Computed values

With DFT (LDA), we obtain for Re3B (Cmcm) a DOS within ~0.2 eV of E_F of 0.558 states/eV per atom.